Formula & Symmetry & System & Method & Distance between the Zn-O neighbours that the load stretches most (at 0% compressive strain) [Å] & Distance between the Zn-O neighbours that the load stretches most (at 0.8% compressive strain) [Å] & Distance between the Zn-O neighbours that the load stretches most (at 2% compressive strain) [Å] & Distance between the Zn-O neighbours that the load stretches most (at 4% compressive strain) [Å] & Distance between the Zn-O neighbours that the load stretches most (at 6% compressive strain) [Å] & Distance between the Zn-O neighbours that the load stretches most (at 8% compressive strain) [Å] \\
\hline
ZnO & P6$_3$mc & wurtzite structure, in compression along [0001], other stresses relaxed & r2SCAN & 1.982 & 1.980 & 1.980 & 1.981 & 1.985 & 1.994 \\